First-principles data

As measured, CsCdAuS2 (orthorhombic) has a band gap of 3.06 eV. Calculations on CsCdAuS2 [Cmme] with PBE yield a calculated energy band gap of 2.06 eV.
When Cu2ZnGeSe4 (phase not stated) is measured, the band gap is 1.63 eV (direct). Calculations on stannite-type Cu₂ZnGeSe₄ (with r2SCAN cell and atomic positions) with HSE06 yield a calculated energy band gap of 0.78 eV.